{"compound": "La11V12O36", "space_group": "#1", "method": "r²SCAN+U", "minimum V–O interatomic distance [Å]": 1.76, "minimum La–O interatomic distance [Å]": 2.37}
{"compound": "SrYAuSe3", "space_group": "#11", "method": "r²SCAN+SOC", "remark": "The undoped crystal's own electrons and holes change the coefficient by 10 μV/K or more up to 10¹⁹ per cm³ at 600 K and up to 10¹⁹ at 900 K, and the second set's often at heavier doping and lower temperature too. Those values, of which some even have their sign reversed, hang on the gap, and on giving electrons and holes the same relaxation time. r2SCAN usually makes a gap too narrow. HSE06 gives these bands a gap of 0.91 eV", "thermoelectric power of the undoped crystal at 300 K [μV/K]": -216, "thermoelectric power of the undoped crystal at 600 K [μV/K]": -137, "thermoelectric power of the undoped crystal at 900 K [μV/K]": -114}